Computed values

A Se-for-O substitution in IGZO (space group P2/m) (with an ordered cation distribution, O site with local environment 2 Ga + 2 Zn, mean neighbour distance 2.03 Å, net spin moment 1 μB when the charge is +1 and 0 μB when it is 0, in a metastable geometry when it is 0) was studied in HISS + one-dimensional multiphonon theory with HSE06 coupling (remark: one charge is never the lowest (negative U); depends on where the coupling is taken; such values missed their lab check badly, and real capture can be far faster), where its direct multiphonon capture cross-section at 300 K (hole capture at charge 0) equals 1.9e-17 cm². AlH3I on Al-terminated θ-CuAl2(001) was studied in rev-vdW-DF2 (remark: this method missed its lab check), where its formation energy (against Al(s), HI(g) and H2(g)) equals -2.39 eV. Within RPBE+D4, interstitial H at the coincidence interface of tetragonal MoSi2(110) with two sheets of graphene (solute density one per 0.71 nm², 4:13 coincidence cell, 13.9° rotation, graphene strained by 2.1% and 1.8%) (remark: not checked against measurements; an idealized interface, with no sites tried inside the graphene) is found to have a segregation energy from an interstitial site in bulk MoSi2 (negative if bound) (most stable site) of -1.11 eV. Within HSE06 ΔSCF, the mean line of the regular Si atoms inside the amorphous SiO2 in a stack of atomistic model 3 of SiO2 on the basal planes of 4H-SiC (remark: one small model of the interface; the frozen core made Si's shifts 12% too large in test molecules; includes this model's interface dipole) is found to have a core-level Si 2p binding-energy shift (relative to the mean line inside the 4H-SiC) of 2.88 eV. Within PBEsol on HSE06 geometries, the vacancy-Li pair (V_Si–Li_i) in diamond cubic silicon (space group Fd-3m) (charge +1, spin 1, about Cs symmetry, nucleus: Si with 3 Si at 2.32 to 2.36 Å and 1 Li at 2.54 Å, 4.26 Å from the atom with the most spin) (remark: the isotropic part lacks core polarization) is found to have an isotropic ²⁹Si hyperfine coupling a of -40.6 MHz and an axial ²⁹Si hyperfine coupling b (A∥ = a + 2b) of -15.0 MHz. The mean line of the regular Al atoms inside the amorphous Al2O3 in a stack of amorphous Al2O3/amorphous InGa3Zn2O8 heterostructure was studied in r2SCAN ΔSCF on HSE06 geometries (remark: one small model of the interface), where its core-level Al 2p binding energy (from the valence band maximum of amorphous InGa3Zn2O8, calibrated to one measured line) equals 72.55 eV. a perovskite (SrTiO3)_8 cell with Y occupying 2 of the Sr positions and 1 more left vacant (lowest arrangement found, stress-free, space group Pmm2, pseudocubic axes a ≤ b ≤ c) was studied in r2SCAN+rVV10 (remark: this method missed its lab check; the cell is polar, so this may be a frozen ferroelectric's response; omits the quantum motion that keeps real SrTiO3 non-polar), where its soft-mode frequency along a equals 97 cm-1, its soft-mode frequency along b equals 98 cm-1, its soft-mode frequency along c equals 171 cm-1, its soft-mode share of the ionic permittivity along a equals 0.21, its soft-mode share of the ionic permittivity along b equals 0.22 and its soft-mode share of the ionic permittivity along c equals 0.13. Within r2SCAN+rVV10, a Si dangling bond (backed by three Si, a centre of the Pb family) near the interface of SiO2 on biaxially strained Si0.75Ge0.25(110) (in-plane lattice constant of Si) (0.9 Å into the Si0.75Ge0.25 from interface 1, total charge 0, reaction: Si• + H2 → Si-H + H) (remark: one path at one site in one model; the released atom ends up bonded, not free; the reactants have a lower arrangement; the same calculation in HSE06 missed its lab check) is found to have an energy of the initial state relative to the neutral dangling bond alone and H2 in the gas of 0.14 eV. Within harmonic transition-state theory on r2SCAN+rVV10//rev-vdW-DF2, the reaction CH3C(C)CHC* + O* → CH2C(C)CHC* + OH* on Ru(0001) (remark: the same calculation in rev-vdW-DF2 missed its lab check on barriers) is found to have a log10 of the forward rate constant in s⁻¹ (200 °C, per site at unit coverages) of -2.6, a log10 of the forward rate constant in s⁻¹ (300 °C, per site at unit coverages) of 0.0, a log10 of the forward rate constant in s⁻¹ (400 °C, per site at unit coverages) of 1.9 and a log10 of the backward rate constant in s⁻¹ (300 °C, per site at unit coverages) of 5.2. The recoil ejection of F from the surface of initially adsorbate-free W(110) slab with F added at an areal density of 7.1 nm⁻² (momentum imparted along the outward normal to the topmost atom, F, held to the surface by 2 F-W bonds, 0.85 nm² surface cell at 0 K) was studied in r2SCAN, where its mean length of its F-W bonds to the surface (before the kick) equals 2.12 Å, its Bader charge of the kicked F (before the kick) equals -0.69 e and its mean Bader charge of the W bonded to it (before the kick) equals 0.26 e. A La-for-Zn substitution in wurtzite zinc oxide (space group P63mc) (charge state +1, free-carrier scattering neglected, defect concentration 1 × 10²⁰ cm⁻³) was studied in PBEsol (partly with r2SCAN force constants) + T-matrix and Boltzmann transport (remark: the same calculation in r2SCAN missed its lab check on dopants that give free carriers; the longest shear waves are probably too slow), where its mean phonon-defect scattering rate from the mass change alone (0.5 THz) equals 0.017 ns⁻¹ and its mean phonon-defect scattering rate from the mass change alone (1 THz) equals 0.31 ns⁻¹. Within PBE0-D3(BJ), the gas-phase reaction Ru(allyl)2 → Ru(allyl) + allyl (remark: not checked against measurements; a ground state's spin is unsure) is found to have a bond dissociation enthalpy at 298 K of 302.3 kJ/mol and a reaction entropy at 298 K and 1 bar of 194 J/(mol K). Within r2SCAN-D4/SMD//B3LYP-D4 with 12 explicit outer waters, the reaction [Pt(OH)4(H2O)2](aq) ⇌ [Pt(OH)5(H2O)]⁻(aq) + H⁺(aq) (remark: the same calculation in ωB97M-V/SMD missed its lab check; the method's mean absolute error on like measurements is 2.6 log units) is found to have a pKa at 25 °C of 3.7. Within DD-r2SCAN, the Al-F pair (Al_Zr–F_O) in m-zirconia (most favourable atomic arrangement for each defect charge) (remark: not checked against measurements) is found to have a lowest principal value of the elastic dipole (positive if it expands the crystal) (charge 0) of -11.8 eV, a middle principal value of the elastic dipole (positive if it expands the crystal) (charge 0) of -5.6 eV and a highest principal value of the elastic dipole (positive if it expands the crystal) (charge 0) of 0.8 eV. Within r2SCAN+rVV10, the reaction O-H* + Mo(MeCp)(CO)2(NO) → O-Mo(CO)2(NO)* + MeCpH (Mo(MeCp)(CO)2(NO) = dicarbonyl(methylcyclopentadienyl)(nitrosyl)molybdenum) on amorphous SiO2 with 4.1 OH per nm² (1.45 nm² cell) (remark: not checked against measurements; one patch of a glass that a learned potential made; the slab has a lower form) is found to have a reaction energy (from the separated reactants to the adsorbed products) of -0.44 eV, a reaction energy (from the separated reactants to the separated products) of 0.56 eV and a desorption energy of the gaseous product of 1.00 eV. Within B2GP-PLYP-D3(BJ)//ωB97X-D3(BJ), gaseous ZrF2Cl⁻ (singlet, anion of: chlorodifluorozirconium) is found to have an electronic energy of the triplet relative to the singlet of 0.43 eV. Within ωB97M-V/C-PCM//B3LYP-D4, Si–Ge oxidation by H2O2(aq) in SiGe modeled as the SiH(SiH3)2-GeH3 cluster (3 extra explicit H2O, [etchant] = 1 M, multistep oxidation pathway) (remark: this method missed its lab check; in ωB97M-V/SMD it lies below a neighboring minimum, so is no barrier from that side) is found to have a Gibbs energy of the first transition state relative to the separated reactants (Si-O forms and 2 H transfers, 25 °C) of 107.8 kJ/mol. An O atom (bonded to 1 H at 1.00 Å and 2 Al at 1.80 to 1.82 Å; bonded to the added H; 2.9 Å into the amorphous Al2O3 from the interface) at interstitial H (charge +1; 2.2 Å into the amorphous Al2O3 from the interface) in a stack of amorphous ZrO2/amorphous Al2O3 heterostructure was studied in HSE06 ΔSCF (remark: atoms' shifts narrowly missed their lab check; one small model of the interface; includes a wider rearrangement of the stack; includes this model's interface dipole), where its core-level O 1s binding-energy shift (relative to the mean line inside the amorphous ZrO2 without the defect) equals 2.70 eV. Within HSE06 on r2SCAN+rVV10 geometries, Y in place of Hf paired with a vacancy of O at the 180° domain wall on (100) in polar orthorhombic (Pca21) HfO2 (with the tetragonal pattern kept and the polar layers in register, charge +1, defect at (0, 0, 0) and (0.25, -0.25, -0.25) of the non-polar parent's cell, 3-fold O site, one defect per 51 Å² of wall) (remark: not checked against measurements; the wall slides freely from some places; the fixed cell favours places midway through a step; the wall is held partway through a step, so it depends on the defects' spacing; uncorrected for its images' field, which can attract the wall) is found to have a binding energy to the wall (positive if they attract) of 0.373 eV. Within r2SCAN+rVV10, an antipolar Pbca HfO2 (011) slab in vacuum (5 cation layers) (indexed with a = 10.0 Å, b = 5.2 Å, c = 5.0 Å, no adsorbates) (remark: not checked against measurements; it may have no barrier to the lower form; only metastable) is found to have a mean bond length in cation layer 1 (counted from the surface, mean of both faces) of 2.061 Å, a mean bond length in cation layer 2 (counted from the surface, mean of both faces) of 2.134 Å and a mean bond length in cation layer 3 (counted from the surface, mean of both faces) of 2.151 Å. Within PBE0-D3(BJ), the gas-phase reaction La(OtBu)3 + NH3 → La(NH2)(OtBu)2 + tBuOH (remark: not checked against measurements; the saddle lies below the separated products; the reactants first form a complex; the barrier from the reactants' complex may be much higher) is found to have an activation enthalpy at 298 K (one step, from separated reactants) of -10.6 kJ/mol and an activation entropy at 298 K and 1 bar (one step, from separated reactants) of -148 J/(mol K). Within r2SCAN ΔSCF on r2SCAN+rVV10 geometries, a surface Ru atom (bonded to 6 Al and 4 Ru, and to O of the adsorbate; 0.1 Å above the adsorbate-free surface's top heavy atom; one of 2 alike) beside reacted W(CO)6 (split into C4O4W (on Al and Ru) and 2 × CO (on Ru)) on clean RuAl(110) slab (coverage = 1.00/nm2) (remark: its lab check passed, but had no case like this; its calibration, in a metal, may not carry over; other products may be lower) is found to have a core-level Ru 3d5/2 binding energy (from the Fermi level, calibrated to one measured line) of 278.67 eV. Within DD-RSH-CAM, a Mn-for-Mo substitution in 2H-molybdenum disulfide (space group P63/mmc) is found to have a distance from the Mn atom to its nearest neighbour, S (charge -2) of 2.46 Å and a displacement of the Mn atom from the lattice site (charge -2) of 0.02 Å. Within LDA, ZrO2:(Y,Ta) in the polar Pca2₁ phase, on 12.5% and 12.5% of cation sites respectively (σ = 0, Zr24Y4Ta4O64 SQS (one configuration), homogeneous P reversal through Pbcm, O anions traversing the metal planes) (remark: not checked against measurements) is found to have a switching barrier of 126.3 meV per formula unit, an energy of the reversed state relative to the start, with the dopants left in place of 0.0 meV per formula unit and a spontaneous polarization (half the charge switched along c) of 66.6 μC/cm². A C-for-Si substitution in alpha-silicon nitride (Wyckoff position 6c, coordinated by 4 N at an average distance of 1.74 Å) was studied in r2SCAN (remark: this charge state isn't settled), where its distance from the C atom to its nearest neighbour, N (charge +1) equals 1.50 Å and its displacement of the C atom from the lattice site (charge +1) equals 0.09 Å. CsCl-type NiAl(110) with 6.9 Si/nm² at its interface with another CsCl-type NiAl(110) (layers listed bottom to top, close-packed directions aligned) was studied in r2SCAN (remark: an idealized interface; a lower structure may exist), where its net Bader charge per area of the Si equals -0.4 e/nm². Within LAK with a full core hole on r2SCAN geometries, an O atom (neighbours In at 2.08 Å (which has 5 O), In at 2.16 Å (6 O), In at 2.19 Å (5 O), In at 2.33 Å (6 O); 2.54 Å from the defect) at an O vacancy (charge 0; the missing O was bonded to 3 In and 1 Zn; nearest metals Zn at 1.6 Å, In at 2.0 Å, In at 2.2 Å, In at 2.4 Å and In at 3.6 Å) in In-Ga-Zn oxide (amorphous, 5:1:3 metal atomic ratio) (broadening = 1 eV, energy calibrated to expt. ZnO peak) (remark: such values missed their lab check; a learned potential made the glass; it may ionize in a larger cell) is found to have an onset of the O K-edge absorption (where the cross-section reaches 0.25 Mb) of 531.22 eV, a centroid of the O K-edge absorption (over 528 to 548 eV) of 538.47 eV, a peak energy of the O K-edge absorption (1st of 3 peaks) of 532.4 eV, a peak energy of the O K-edge absorption (2nd of 3 peaks) of 538.3 eV and a peak energy of the O K-edge absorption (3rd of 3 peaks) of 542.0 eV. gaseous [GaPh3]2 was studied in PBE0-D3(BJ), where its Ga-C distance (centre to ligand) equals 1.946 Å, its intrinsic atomic orbital charge on the central Ga equals 0.76 e, its Bader charge on the central Ga equals 1.32 e and its distance between the two central atoms equals 3.821 Å. the TaO + Br channel of gas-phase TaOBr dissociation was studied in ωB97M-V//ωB97X-D3(BJ) (remark: not checked against measurements; a ground state's spin is unsure), where its bond dissociation energy at 0 K equals 3.53 eV. Within r2SCAN-D4//ωB97X-D3(BJ), gaseous Zr(MeCp) (name: (methylcyclopentadienyl)zirconium) (remark: not checked against measurements; a ground state's spin is unsure) is found to have a vertical ionization energy of 5.37 eV, an adiabatic ionization energy of 5.37 eV, a vertical electron affinity of 0.60 eV and an adiabatic electron affinity of 0.64 eV. A C atom (bonded to O and 2 C; one of 2 alike) of intact adsorbed acetylacetone (enol) on a-Al2O3 with OH coverage of 7.2 nm⁻² (coverage = 0.90/nm2) was studied in r2SCAN ΔSCF on r2SCAN+rVV10 geometries (remark: not checked against measurements; one small patch, and a learned potential made the glass; the surface is metastable, as it has a lower form; less sure, as electrons probably drifted into a level that the hole pulls down), where its core-level C 1s binding-energy shift (relative to C bonded to O and 2 C in gaseous Hacac, 1.31, 1.38 and 1.49 Å from its heavy neighbours) equals 0.22 eV and its final-state (screening) part of the C 1s shift (relative to C bonded to O and 2 C in gaseous Hacac, 1.31, 1.38 and 1.49 Å from its heavy neighbours) equals -1.00 eV. A surface Ir atom (bonded to 9 Ir, and to Ga of the adsorbate; level with the adsorbate-free surface's top heavy atom; one of 3 alike) beside the adsorbed product of the step GaMe3 → GaMe2* + Me* on bare Ir(111) (coverage 0.98 per nm²) was studied in r2SCAN ΔSCF on r2SCAN+rVV10 geometries (remark: its lab check passed, but had no case like this; the product may have lower forms), where its core-level Ir 4f7/2 binding energy (from the Fermi level, calibrated to one measured line) equals 60.33 eV, its core-level Ir 4f7/2 binding-energy shift (relative to the substrate's own line) equals -0.48 eV, its initial-state part of the Ir 4f7/2 shift (relative to the substrate's own line) equals -0.50 eV and its final-state (screening) part of the Ir 4f7/2 shift (relative to the substrate's own line) equals 0.02 eV.